Calculated properties

According to PW6B95-D3(BJ) on a saddle from the learned potential OrbMol-v2, the metathesis reaction Co(CH$_2$CHCH$_2$)(CO)$_3$ + BCl$_3$ → CoCl(CO)$_3$ + BCl$_2$CH$_2$CHCH$_2$ in the gas phase (remark: not checked against measurements; DFT didn't confirm this saddle) has an electronic energy of the transition state with respect to the separated reactants, triplet pathway of 84.6 kJ mol⁻¹.